First-principles data

PSI2Br [Pnma] was studied in r²SCAN+D4, where its net moment equals 0.00 μB/atom.

Within PBE, A7 Sb is found to have a net moment of 0.00 μB/atom.